Computed values

Compound, Space group, Theory, Electron effective mass mn* (density of states) [m0], Effective density of states for electrons at T = 300 K [per cm³], CB1–CB2 separation [eV], Valence-band hole effective mass [m0], "m*_DOS,h [m0]", 300 K effective density of valence-band states NV [per cm³]
tetragonal Cs2KZn2F7 (cesium potassium zinc fluoride), No. 139, r2SCAN, 0.48, 8.3e+18, 1.34, 3.2, 15, 1.5e+21
orthorhombic Ca2ZnZrS5 (calcium zinc zirconium sulfide), No. 36, r2SCAN, 1.2, 3.4e+19, 0.15, 0.65, 0.71, 1.5e+19
monoclinic BaPdCl6 (barium palladium chloride), No. 15, r²SCAN+rVV10, 1.7, 5.8e+19, 0.12, 4.0, 10, 8.2e+20
orthorhombic LaAg2SbSe4, No. 74, r²SCAN+rVV10, 0.60, 1.2e+19, 0.00, 0.33, 0.89, 2.1e+19
rhombohedral Na3Cd3ReO8 (sodium cadmium rhenium oxide), No. 166, r2SCAN, 4.2, 2.2e+20, 0.29, 1.2, 4.0, 2e+20
stishovite (SiO2), No. 136, r2SCAN, 0.45, 7.6e+18, 1.11, 1.3, 1.3, 3.7e+19
trigonal CsYZnCl6 (cesium yttrium zinc chloride), No. 149, r²SCAN+rVV10, 0.99, 2.5e+19, 0.96, 9.0, 13, 1.2e+21
monoclinic TlPdAuCl6 (thallium palladium gold chloride), No. 8, r²SCAN+rVV10, 5.3, 3e+20, 0.93, 4.9, 9.7, 7.6e+20